Computed values

monoclinic CaO$_{4}$Sr (C2, monoclinic) was studied in hybrid DFT (HSE06), where its calculated E$_{gap}$ equals 5.10 eV. monoclinic sodium tetrachlorobismuthate (P2/c, monoclinic) was studied in G0W0 with spin-orbit coupling, where its calculated E$_{gap}$ equals 4.51 eV. Within DFT (r2SCAN), β-Si3N4 (P63/m) is found to have a calculated E$_{gap}$ of 4.99 eV. Experimentally, Si3N4 (amorphous) has a band gap of 5.0 eV (approximate value). CdSiP2 (I-42d) was studied in hybrid DFT (HSE06), where its calculated E$_{gap}$ equals 2.01 eV. Measurements on CdSiP2 (I-42d) find a band gap of 2.2 eV (chalcopyrite, 298 K). orthorhombic sodium tantalate (Pnma, orthorhombic) was studied in DFT (r2SCAN), where its calculated E$_{gap}$ equals 3.24 eV. In experiments on it, the band gap is 4.0 eV (perovskite, approximate). monoclinic BeHg$_{2}$Te$_{3}$ (Cc, monoclinic) was studied in hybrid DFT (HSE06), where its calculated E$_{gap}$ equals 1.16 eV. orthorhombic InS$_{3}$Sb (Pnma, orthorhombic) was studied in hybrid DFT (HSE06), where its calculated E$_{gap}$ equals 2.13 eV. Zr3SnO8 (I-42m) was studied in hybrid DFT (HSE06), where its calculated E$_{gap}$ equals 5.49 eV.